## gaseous Ru(CO)2(PMe3), name: dicarbonyl(trimethylphosphine)ruthenium
ωB97M-V//ωB97X-D3(BJ) results
portion of the geometry-optimised anion's extra-electron orbital falling outside the shells occupied in the free atoms: 8 %
root-mean-square radius of the excess electron's orbital at the optimized anion geometry: 2.1 Å